Simulation summary

gas-phase protolysis Ni(CH2CHCH2)Cp + HCl → Ni(CH2CHCH2)Cl + CpH by PW6B95-D3(BJ) on a saddle from the learned potential OrbMol-v2 (remark: not checked against measurements; DFT didn't confirm this saddle) => saddle-point electronic energy on the singlet PES relative to the reactant asymptote 59.6 kJ mol⁻¹